asymmetric 48.9° grain boundary (1 -4 0)/(-10 -2 7) (Σ51) in CsCl-type NiAl; r2SCAN (remark: not checked against measurements); grain boundary energy (γgb) 1.28 J/m2